- amorphous SiO₂ film surface with an areal OH density of 4.1/nm², bis(N,N'-diisopropylacetamidinato)cobalt adsorbed, lateral cell area: 1.45 nm²: optB88-vdW//r2SCAN+rVV10 (remark: not checked against measurements; one patch of a glass that a learned potential made; the slab has a lower form) molecular adsorption energy (negative if bound) -1.87 eV
- pristine Si–Co–Si trilayer-terminated CoSi₂(111), MoO2Cl2 adsorbed on a full inhibitor layer of (dimethylamino)trimethylsilane (bound by SiMe3(NMe2) → SiC5H14N* + H*; 2.7 per nm²), lateral cell area: 1.10 nm²: optB88-vdW//r2SCAN+rVV10 (remark: not checked against measurements; it binds more strongly between the inhibitors) molecular adsorption energy (negative if bound) -0.66 eV
- amorphous HfO2 with 6.7 OH per nm², diethylzinc adsorbed on a full inhibitor layer of (dimethylamino)trimethylsilane (bound by SiMe3(NMe2) + H* → SiC3H9* + C2H7N; 2.5 per nm²), 1.19 nm² cell: rev-vdW-DF2//r2SCAN+rVV10 (remark: not checked against measurements; one patch of a glass that a learned potential made) molecular adsorption energy (negative if bound) -0.46 eV
- distorted cubic TaN(100), bare, 3-hexyne adsorbed, lateral cell area: 1.54 nm²: RPBE//r2SCAN+rVV10 (remark: not checked against measurements; a structure isn't fully relaxed; its electronic state is in doubt; the ideal slab's distortion is peculiar to this cell) molecular adsorption energy (negative if bound) -0.94 eV
- clean TiN (100) facet, bis(ethylcyclopentadienyl)ruthenium adsorbed on a full inhibitor layer of CF3C2H4SH (bound by CF3C2H4SH → C3H4SF3* + ½ H2; 5.6 per nm²), lateral cell area: 1.78 nm²: r2SCAN+rVV10 (remark: not checked against measurements) molecular adsorption energy (negative if bound) -0.69 eV
- bare Cu(111), tricarbonyl(1,3-cyclohexadiene)ruthenium adsorbed on a full inhibitor layer of acetic acid (bound by AcOH → C2H3O2* + ½ H2; 6.7 per nm²), 1.48 nm² cell: optB88-vdW//r2SCAN+rVV10 (remark: not checked against measurements) molecular adsorption energy (negative if bound) -0.51 eV
- native-oxide model for ruthenium consisting of a disordered RuO₂ layer on Ru(0001) with 3.8 OH per square nanometre, tetrakis(dimethylamido)titanium adsorbed, lateral cell area: 1.57 nm²: r2SCAN+rVV10 (remark: not checked against measurements; includes a change of the surface's moments; includes a rearrangement of the surface; one patch of a glass that a learned potential made) molecular adsorption energy (negative if bound) -3.46 eV
- (0001) face of beta-Si₃N₄ carrying 6.0 silicon-hydrogen bonds and 6.0 NH groups per square nanometre, tricarbonyl(2,3-dimethylbutadiene)ruthenium adsorbed, lateral cell area: 1.50 nm²: optB88-vdW//r2SCAN+rVV10 (remark: not checked against measurements) molecular adsorption energy (negative if bound) -0.76 eV
- clean (110) surface of tungsten, W(CO)6 adsorbed on a full inhibitor layer of butanethiol (bound by BuSH → C4H9S* + ½ H2; 6.1 per nm²), less one molecule per cell,, lateral cell area: 1.48 nm²: optB88-vdW//r2SCAN+rVV10 (remark: not checked against measurements; the reference layer relaxed to a lower form) molecular adsorption energy (negative if bound) -0.73 eV
- amorphous Si2N2O with 1.7 NH2, 3.4 OH and 3.4 NH per nm², tricarbonyl(2,3-dimethylbutadiene)ruthenium adsorbed, 1.18 nm² cell: optB88-vdW//r2SCAN+rVV10 (remark: not checked against measurements; one patch of a glass that a learned potential made; the slab has a lower form) molecular adsorption energy (negative if bound) -0.99 eV
- amorphous Al2O3 with 7.2 OH per nm², carrying the product of O-H* + MoO2Br2 → O-MoO2Br* + HBr, H2 adsorbed, 1.11 nm² cell: r2SCAN+rVV10 (remark: not checked against measurements; one patch of a glass that a learned potential made; the slab has a lower form) molecular adsorption energy (negative if bound) -0.12 eV
- clean (010) surface of orthorhombic NiSi (Pnma, b < a and b < c), MoF6 adsorbed, lateral cell area: 1.13 nm²: RPBE//r2SCAN+rVV10 (remark: not checked against measurements; a lower, reacted state exists; the adsorbed molecule has a nearly broken bond; the slab has a lower form) molecular adsorption energy (negative if bound) -1.83 eV
- clean (0001) surface of cobalt, HfCl4 adsorbed on a full inhibitor layer of trimethoxy(propyl)silane (bound by Si(nPr)(OMe)3 → SiC6H15O3* + ½ H2; 1.4 per nm²), lateral cell area: 1.47 nm²: rev-vdW-DF2//r2SCAN+rVV10 (remark: not checked against measurements; the inhibitors move aside, over an unknown barrier) molecular adsorption energy (negative if bound) -2.14 eV
- amorphous WO3 with 4.1 OH per nm² (a model of tungsten's native oxide), carrying the product of O-H* + Ru(acac)3 → O-Ru(acac)2* + Hacac, H2 adsorbed, 1.46 nm² cell: r2SCAN+rVV10 (remark: not checked against measurements; one patch of a glass that a learned potential made; the precursor's own reaction is doubtful) molecular adsorption energy (negative if bound) -0.10 eV
- clean (101̄0) surface of ruthenium, MoCl5 adsorbed on a full inhibitor layer of aniline (bound by aniline → C6H6N* + ½ H2; 3.3 per nm²), less one molecule per cell,, lateral cell area: 0.92 nm²: r2SCAN+rVV10 (remark: not checked against measurements; r2SCAN+rVV10's magnetism here may be an artefact) molecular adsorption energy (negative if bound) -3.48 eV
- hydroxylated wurtzite ZnO(0001) (5.6 bridging OH/nm²), tricarbonyl(2,3-dimethylbutadiene)ruthenium adsorbed, lateral cell area: 1.08 nm²: rev-vdW-DF2//r2SCAN+rVV10 (remark: not checked against measurements; a lower, reacted state exists; the polar slab has an unscreened field) molecular adsorption energy (negative if bound) -0.61 eV
- Mo native oxide, modeled as a-MoO₃ with 4.1 OH/nm², (1,3-cyclohexadiene)(p-cymene)ruthenium adsorbed, lateral cell area: 1.46 nm²: optB88-vdW//r2SCAN+rVV10 (remark: not checked against measurements; one patch of a glass that a learned potential made) molecular adsorption energy (negative if bound) -2.13 eV
- Si(110), with one H on each top Si atom, Mo(CO)6 adsorbed, 1.25 nm² cell: ωB97M-V//r2SCAN+rVV10 (remark: not checked against measurements) molecular adsorption energy (negative if bound) -0.39 eV
- clean C54-TiSi₂(001) surface, dimethylbis(methylcyclopentadienyl)hafnium adsorbed, lateral cell area: 1.57 nm²: RPBE//r2SCAN+rVV10 (remark: not checked against measurements; includes a rearrangement of the surface; the slab has a lower form) molecular adsorption energy (negative if bound) 0.17 eV
- clean TiC (100) facet, tricarbonyl(trimethylenemethane)ruthenium adsorbed on a full inhibitor layer of butanethiol (bound by BuSH → C4H9S* + H*; 2.5 per nm²), less one molecule per cell,, lateral cell area: 1.21 nm²: optB88-vdW//r2SCAN+rVV10 (remark: not checked against measurements) molecular adsorption energy (negative if bound) -1.50 eV
- clean (110) surface of molybdenum, MoO2Cl2 adsorbed on a full inhibitor layer of (dimethylamino)dimethyl(3,3,3-trifluoropropyl)silane (bound by SiMe2(C2H4CF3)(NMe2) → SiC7H15NF3* + ½ H2; 2.0 per nm²), less one molecule per cell,, lateral cell area: 1.54 nm²: r2SCAN+rVV10 (remark: not checked against measurements) molecular adsorption energy (negative if bound) -5.57 eV
- bare WC(0001), ending in W, MoF6 adsorbed, 0.88 nm² cell: optB88-vdW//r2SCAN+rVV10 (remark: not checked against measurements) molecular adsorption energy (negative if bound) -2.65 eV
- clean (111) surface of iridium, HfCl4 adsorbed on a full inhibitor layer of butanethiol (bound by BuSH → C4H9S* + ½ H2; 5.7 per nm²), lateral cell area: 1.59 nm²: r2SCAN+rVV10 (remark: not checked against measurements) molecular adsorption energy (negative if bound) -0.30 eV
- Ge(100)-(2×1), with one H on each dimer atom, Si2H6 adsorbed, 1.28 nm² cell: HSE06-D3(BJ)//r2SCAN+rVV10 (remark: not checked against measurements) molecular adsorption energy (negative if bound) -0.56 eV
- Si0.5Ge0.5(100)-(2×1), with one Cl on each dimer atom, (tert-butyl)phosphine adsorbed, 1.22 nm² cell: optB88-vdW//r2SCAN+rVV10 (remark: not checked against measurements; a lower, reacted state exists; one random arrangement of the alloy) molecular adsorption energy (negative if bound) -0.44 eV